compound  space group  method  mean atomic volume [Å³ per atom]
tantalum niobium oxide Ta₃NbO₁₀  Pm  PBEsol  13.8